Calculated properties

diffusion of the pair of substitutional B and a vacancy on Si sites along the Σ11 (113)[1-10] symmetric tilt grain boundary in fluorite CoSi2
functional: r2SCAN
remark: not checked against measurements; a lower path may exist
migration energy along [1-10]: 2.12 eV
migration energy along [33-2]: 2.81 eV
excess migration barrier over bulk for the easiest direction: 0.71 eV
migration barrier in the easiest direction minus the bulk's, plus the segregation energy: -1.59 eV

diffusion of the pair of substitutional S and a vacancy on Si sites along the coincidence interface of tetragonal MoSi2(110) with two sheets of graphene, cell matching 4:13, misorientation 13.9°, strain on graphene 2.1%/1.8%
functional: r2SCAN+rVV10
remark: the same calculation in r2SCAN missed its lab check; an idealized interface
migration energy along [-111]: 1.03 eV
activation energy for in-plane migration normal to [-111]: 1.03 eV
excess migration barrier over bulk for the easiest direction: -0.15 eV

MoC (P-6m2), K migration by the vacancy mechanism, on Mo's site, paired with a vacancy of Mo
functional: PBEsol on r2SCAN geometries
remark: not checked against measurements; activation energies built on it missed their lab check
migration barrier in all three dimensions: 4.83 eV
E_saddle,max (solute hops) − E_min (solute–vacancy pair): 4.83 eV

rhombohedral LaAlO3 (R-3c, No. 167), germanium hopping between interstitial positions, path: the lowest for long-range travel along one line, charge +4
functional: r2SCAN
remark: not checked against measurements
migration barrier: 1.43 eV